Computed values

Compound	Symmetry	Case	Theory	Remark	Theoretical band gap [eV]	experiment
monoclinic Cs4CdZnGe2	C2/m, #12	biaxial ε∥ = +3%, (001) plane	hybrid DFT (HSE06)	-	0.77	-
monoclinic Si6H22N2O6P2	P2_1/c, #14	-	PBE0	-	5.81	-
hexagonal cesium dibromoiodide	P6_3/mmc, #194	-	DFT (r2SCAN)	-	2.39	-
hexagonal LaPdPb	P-6m2, #187	at the lattice parameters of LaPdGa	hybrid DFT (HSE06)	-	0.00	-
GeC2N2Se2	P-1	-	evGW0@r²SCAN	-	3.52	-
PbMg5S6	P3m1	-	hybrid DFT (HSE06)	-	2.19	-
tetragonal FeIr2Ga3	P4/mmm, #123	-	DFT (LDA)	-	0.00	-
hcp Ar	P63/mmc	-	r²SCAN+D4	-	9.61	Ar (solid, Fm-3m): band gap 14.17 eV (exciton absorption spectrum)
tetragonal lithium orthothiostannate	I-42m, #121	-	DD-RSH-CAM	-	4.66	Li4SnS4 (orthorhombic, Pnma): band gap 3.54 eV
tetragonal TiNiFe2Ir2Al2	P-4m2, #115	-	rSCAN	not the ground state	0.00	-
orthorhombic CdH2F4	Fddd, #70	-	EV93	-	5.32	-
hexagonal Co4PtCu	P-6, #174	-	vdW-DF2	-	0.00	-
tetragonal zirconium digermanide	I4/mmm, #139	-	DFT (LDA)	-	0.00	ZrGe2 (oC12 (ZrSi2), Cmcm): band gap 0 eV (a metal, no gap)
monoclinic K3Ag2AuAs2	P2/c, #13	-	vdW-DF2	-	1.11	-
triclinic Ag3AuZn2O8	P-1, #2	at the lattice parameters of Ag3AuCd2O8	hybrid DFT (HSE06)	-	2.21	-
Pd7Sn3	C2/m	-	HSE03	-	0.00	-